Computed values

Crystal; Space group; System; Theory; Remark; Result
MoSi₂ growth on Si-terminated h-MoSi₂(101̄1) by thermal ALD with sequential MoCl₅ and SiH₃CH₃ pulses; -; doses: 10 Pa for 2 s then 100 Pa for 10 s, with 5 s purges; a mean-field microkinetic model on optB88-vdW//rev-vdW-DF2 (worse than guessing on published processes); "this model missed its lab check; some by-products' volatility is assumed; saturation is unsure, as dense layers rebuild the surface; etching, with solid C favoured; that may be false, as this functional puts deposition too far uphill; the amount may depend on the film's assumed reach"; "net growth per cycle (GPC) of Mo at 400 °C -2.9 atoms/nm²; net growth per cycle (GPC) of Si at 400 °C -5.8 atoms/nm²"
hexagonal La2O3; P-3m1; Si on La's site, net spin 1 μB at charge 0 and 0 μB at charge -1, in a metastable form at charge 0; DD-r²SCAN; "one charge is never the lowest (negative U); the host also self-traps holes; such values missed their lab check"; luminescence band width at 0 K for capture of a hole by the defect with charge -1 0.55 eV